Calculations on a neutral Te vacancy (site 1 of 3) in TaHf2Se3Te3 (P3m1) (36-atom supercell) with rVV10 yield an average DOS within approximately ±0.4 eV of the Fermi level of 0.475 states/eV per atom.